Computed values

Q: What does DFT (r2SCAN) give for Er₂PdAg in P4/mmm?
A: The volume is 22.0 Å^3/atom.

Task: estimate the HISS result for La₂Ga₂O₂Se₃S in Pmc2₁.
Answer: volume 19.8 Å^3/atom

Q: What does AM05 give for FeCo₄Pd in P3m1 (using the FeCo₄Ni cell parameters)?
A: The computed band gap Eg is 0.00 eV.

Task: estimate the HSE12s+SOC result for SrCu₂Te₂ in I4/mmm (+1.2% [100] uniaxial strain) (remark: without LO-TO splitting).
Answer: highest phonon wavenumber at q = 0 (without LO–TO splitting) 136 cm⁻¹

Q: What does DFT (PBEsol) give for InAl₂BAs₄ in P3m1 (remark: without LO-TO splitting)?
A: The highest phonon wavenumber at q = 0 (without LO–TO splitting) is 606 cm⁻¹.

Task: estimate the vdW-DF result for ScRuNiZn in Pmmm (remark: doubtful: it includes the strain energy of another functional's geometry).
Answer: formation energy per atom -0.45 eV per atom

Q: What does DFT (r2SCAN) give for Ti₅Mo in Cmmm?
A: The lowest optical phonon frequency at Γ (imaginary shown as negative) is 96.46 cm⁻¹.

Task: estimate the DFT (PBEsol) result for YLiS₂ in P2/m.
Answer: lowest optical phonon frequency at Γ (imaginary shown as negative) 96.77 cm⁻¹, average electronic part of the relative permittivity 5.404 and static refractive index n(0) averaged over directions 2.325

Task: estimate the DFT (PBEsol) result for Na2ZnGeS3Te in Cm.
Answer: lowest optical phonon frequency at Γ (imaginary shown as negative) 56.82 cm⁻¹

Q: What does r2SCAN+rVV10 give for AgHSe in Aem2 (+3% (100) biaxial strain)?
A: The strain energy is 2.895 meV/atom and the mean in-plane stress σ∥ (positive = tensile) is 0.703 GPa.

Q: What does PET-MAD-S 1.6 (machine-learned potential) give for Ba₂SrSO₆ in Fm3̄m (at p = 1.5 GPa)?
A: The volume is 13.5 Å^3/atom.

Task: estimate the MACE-MPA-0 (machine-learned potential) result for HgCd₂SSe₂ in P3m1.
Answer: formation energy per atom -0.32 eV per atom